Computed values

At the CCSD(T)//ωB97X-D3(BJ) level, ion-pair production in the gas phase (e + AsH(OH) → AsH⁺ + OH⁻ + e) (remark: not checked against measurements) shows a thermochemical reaction threshold ΔE(0 K) of 11.00 eV.
According to B2GP-PLYP-D3(BJ)//ωB97X-D3(BJ), the gas-phase dissociative ionization e⁻ + Ir(iPr-amd) → Ir + iPr-amd⁺ (rearranged) + 2 e⁻ (iPr-amd: N,N'-diisopropylacetamidinato) (remark: not checked against measurements; includes a large, rough spin-orbit shift) has a thermochemical reaction threshold ΔE(0 K) of 8.88 eV.
According to PBE0-D3(BJ)//ωB97X-D3(BJ), the gas-phase dissociative ionization e⁻ + GaH2(NMe2) → GaH2⁺ + NMe2 + 2 e⁻ (remark: not checked against measurements) has a thermochemical reaction threshold ΔE(0 K) of 10.33 eV.
According to B2GP-PLYP-D3(BJ)//ωB97X-D3(BJ), dissociative ionization of gaseous SeF₆ into SeF₅ + F⁺ + 2 e⁻ by electron impact (remark: not checked against measurements) has a thermochemical reaction threshold ΔE(0 K) of 21.01 eV.
At the r2SCAN-D4//ωB97X-D3(BJ) level, the gas-phase dissociative ionization e⁻ + GeF2(NH2) → GeF2⁺ + NH2 + 2 e⁻ (remark: not checked against measurements) shows a thermochemical reaction threshold ΔE(0 K) of 12.81 eV.
At the PBE0-D3(BJ)//ωB97X-D3(BJ) level, the gas-phase dissociative ionization e⁻ + (CH2SiCl2)2 → C2H3Cl4Si2 (SMILES Cl[Si]1(Cl)[CH][Si](Cl)(Cl)C1) + H⁺ + 2 e⁻ (parent molecule: 1,1,3,3-tetrachloro-1,3-disilacyclobutane) (remark: not checked against measurements) shows a thermochemical reaction threshold ΔE(0 K) of 17.74 eV.
At the ωB97M-V//ωB97X-D3(BJ) level, the gas-phase dissociative electron attachment e⁻ + ScHEt2 → ScHEt⁻ + C2H5 (remark: not checked against measurements; spin-contaminated) shows a thermochemical reaction threshold ΔE(0 K) of 2.21 eV.
According to ωB97M-V//ωB97X-D3(BJ), dissociative electron capture by gaseous SiHF₂Br to give SiF₂Br + H⁻ (remark: not checked against measurements) has a thermochemical reaction threshold ΔE(0 K) of 3.32 eV.